Calculated properties

crystal & symmetry & case & method & remark & workfunction [eV] \\
\hline
MnIr3 & P-6m2 & (11-20) surface, 8.0 Å film & MS1 & doubtful & 4.74 \\
TaSSe & - & neutral V_{Se} defect in a sheet, 36-atom host supercell & DFT (PBEsol) & doubtful & 5.51 \\
Hf4VGa3(100) slab & No. 140 & thickness t = 10.4 Å & DFT (PBEsol) & - & 3.93 \\
Tl2HgSiTe4(001) slab & No. 121 & thickness t = 7.0 Å & hybrid DFT (HSE06) & doubtful & 5.25 \\